formula  symmetry  system  functional  result
Ti3Mo2(0001) slab  R-3m, no. 166  d_slab = 13.7 Å  r²SCAN+SOC  work function 3.7 eV
KHTe  P1, no. 1  -  WC  computed gap between filled and empty levels 0.000 eV
ZrCuGaGe  P4/nmm, no. 129  neutral H interstitial (H_i), supercell of 32 atoms  hybrid DFT (HSE06)  density of states within about 0.4 eV of the Fermi level 0.365 states/eV per atom
1T-ZrTe2  P-3m1  -  DFT (LDA)  density of states within about 0.4 eV of the Fermi level 0.333 states/eV per atom